Compound & Symmetry & Case & Functional & Remark & Result & measured \\
\hline
MoWTe$_4$ & P$\bar{6}$m2 & biaxially strained by +1.5% in the (0001) plane & GLLB-SC & doubtful & hole eff. mass (directional harmonic avg.) 1.297 m₀ & - \\
anatase TiO2 & I41/amd & +1% biaxial strain in the (001) plane & PET-MAD-S 1.6 (machine-learned potential) & - & ΔE vs. the undeformed cell 2.040 meV atom⁻¹; half-trace of the in-plane stress tensor (compression negative) 2.868 GPa & - \\
platinum diarsenide & C2/c & - & DFT-LDA & - & VRH shear modulus G 54.98 GPa; Hill-averaged Young's modulus 141.5 GPa; Poisson's ratio (Hill) 0.287; v$_L$ (polycrystal) 4.304 km s⁻¹; aggregate shear-wave velocity V$_S$ 2.354 km s⁻¹ & - \\
Pb2TiNbO6 & P4/mmm & - & GGA-PBEsol & - & DOS within ~0.2 eV of E$_F$ 0.250 states/eV per atom; largest local magnetic moment (spin contribution) 0.000 Bohr magnetons & - \\
Zr$_3$O & P6$_3$22 & - & RPBE & - & DOS within ~0.2 eV of E$_F$ 0.707 states/eV per atom & - \\
GeSiN$_2$O & Cm & uniaxial strain ∥ [100]: -1.5% & PET-MAD-S 1.6 (machine-learned potential) & - & ΔE vs. the undeformed cell 1.636 meV atom⁻¹; uniaxial normal stress (compression negative) -2.674 GPa & - \\
Co$_3$NiRu & I4mm & - & GGA-PBE & - & DOS spin polarization near E$_F$ -24.55 %; largest local magnetic moment (spin contribution) 1.790 Bohr magnetons; directionally averaged bare plasma frequency 4.467 eV; ħω_p,ab 4.652 eV; Drude plasma frequency for light polarized along c 4.074 eV; orientationally averaged ρλ figure of merit 6.760 10⁻¹⁶ Ω m² & - \\
Hf$_2$SrBaO$_6$ & P4/mmm & biaxially strained by -3% in the (001) plane & r²SCAN & - & out-of-plane strain normal to (001) 1.554 % & - \\
copper & - & - & GGA-PBEsol & - & DOS within ~0.2 eV of E$_F$ 0.296 states/eV per atom; mean Fermi speed 10.98 10⁵ m/s; VRH shear modulus G 58.77 GPa; Hill-averaged Young's modulus 157.6 GPa; C11 205.3 GPa; C12 145.4 GPa & shear modulus = 48.3 GPa (293 K, 99.9% purity), Young's modulus = 123 GPa (approximate value), C11 = 170 GPa (fcc), C12 = 121.4 GPa (cubic, single crystal, 298 K) \\
Co$_6$FeMn & P4/mmm & biaxially strained by -1.6% in the (110) plane & GGA-PBEsol & doubtful & average volume per atom 10.2 Å^3/atom & - \\
TiHfPb$_2$O$_6$ & Imm2 & - & LAK & - & m$_e$* 1.07 m₀ & - \\
Sn$_2$Cu$_3$Au$_3$ & Pm & - & PET-OMat-S (machine-learned potential) & - & frequency of the lowest Γ-point optical mode (negative values denote imaginary frequencies) 39.99 cm-1 & - \\